First-principles data

Task: estimate the HSE06 hybrid DFT result for NbIn7Hg16Ag8Se32 in P1, no. 1.
Answer: computed bandgap energy 0.00 eV

Task: estimate the DD-r2SCANH with spin-orbit coupling result for In2Sc4O9 in P-3c1, no. 165.
Answer: computed bandgap energy 6.38 eV

Q: What does HSE06 hybrid DFT give for Sn3HfO8 in P2, no. 3?
A: The computed bandgap energy is 4.10 eV.

Task: estimate the HSE06 hybrid DFT result for Ge5F12 in P21/c, no. 14.
Answer: computed bandgap energy 5.83 eV